Simulation summary

Calculations on Cs$_{2}$Pt$_{3}$S$_{2}$Se$_{2}$ (Fmm2, No. 42) with DFT (PBE) yield an enthalpy of formation of -0.72 eV/atom.

Calculations on Co$_{2}$Pt$_{2}$TiGe (P$\bar{6}$m2, No. 187) with DFT (PBEsol) yield an enthalpy of formation of -0.29 eV/atom.

Calculations on Ir$_{2}$NiCu (P$\bar{6}$m2, No. 187) with DFT (PBE) yield an enthalpy of formation of 0.09 eV/atom.

With r2SCAN+rVV10, we obtain for Zr$_{2}$BiAs$_{3}$S$_{12}$ (Pm, No. 6) (remark: doubtful: it includes the strain energy of another functional's geometry) an enthalpy of formation of -0.56 eV/atom.